Simulation summary

DFT (PBE) predicts that the (0 1 0) surface plane of MnP-type PdSi (d_slab = 5.2 Å) has an average nearest-neighbour interatomic distance of 2.410 Å, a film thickness t from the outermost nuclear positions of 3.151 Å and a minimum atomic pair distance r_min of 2.404 Å.
r2SCAN meta-GGA gives a Pb_Sb center (site 2 of 2) in a sheet of GeSb2Te4 (25% Pb-doped) a vertical distance between the top and bottom atoms of 11.29 Å, an avg. dopant–NN distance (6 neighbors) of 3.220 Å and a change in the in-plane area per atom of -0.096 %.
LAK gives a Se_As center in rock-salt AlAs (sublattice concentration 1/27) (remark: doubtful) a DOS within ~0.4 eV of E_F of 0.259 states/eV per atom.
r2SCAN meta-GGA predicts that the (001) surface of FeB-type MnB in Pnma (4.1 Å film) has a DOS within ~0.2 eV of E_F of 0.590 states/eV per atom, a spin polarisation of the electronic states near the Fermi level of -53.49 % and a highest spin magnetic moment among all atomic sites of 3.465 μ_B.
r2SCAN meta-GGA predicts that the (11-20) surface of MnFeNi in P3m1 (3.7 Å film) (remark: doubtful) has a DOS within ~0.2 eV of E_F of 1.627 states/eV per atom.
DFT (PBEsol) gives the (1 0 0) surface plane of HfIrSi2 in Pmn2_1, #31 (d_slab = 8.1 Å) (remark: doubtful: it includes the strain energy of another functional's geometry) an E_surf of 1.7 J m-2.
DFT-LDA predicts that a Zn_Li center in ilmenite-type LiAsO3 in R-3, #148 (12.5% Zn-doped) has a unit-cell edge length a of 4.864 Å, a c of 13.89 Å, an avg. dopant–NN distance (3 neighbors) of 1.991 Å and an atomic volume change ΔΩ/Ω_0 of 2.509 %.
PBE+D3(BJ) gives the (1 0 0) surface plane of Al5P3As2 in Imm2, #44 (d_slab = 5.9 Å) a calculated lowest direct bandgap of 0.481 eV.
r2SCAN meta-GGA predicts that the (11-20) surface of RbPb2AsBr2 in P-6m2 (8.6 Å film) has an average nearest-neighbour interatomic distance of 3.023 Å, a film thickness t from the outermost nuclear positions of 7.409 Å and a minimum atomic pair distance r_min of 2.861 Å.
DFT (PBEsol) gives Cd2HgSeTe2 in P3m1, #156 (remark: doubtful) an elastic tensor component C44 of 12.18 GPa, a Poisson's ratio (Voigt–Reuss–Hill average) of 0.365, a polycrystalline P-wave velocity of 3.086 km/s, a polycrystalline shear wave velocity of 1.421 km/s and an elastic-constant Debye temperature T_D of 149.6 K.
DFT (PBE) predicts that a Fe_Co center in YCoGa5 in P4/mmm, #123 (sublattice concentration 1/4) has a unit-cell edge length a of 4.227 Å, a c of 6.852 Å, an avg. dopant–NN distance (8 neighbors) of 2.467 Å and an atomic volume change ΔΩ/Ω_0 of 0.199 %.
r2SCAN meta-GGA gives SnSi4GeC4 in Cm, #8 (remark: doubtful: it includes the strain energy of another functional's geometry) an excess enthalpy over a mechanical mixture of Cm SnSi4Ge5 and Cm SnSi4C5 of 212.3 meV/atom.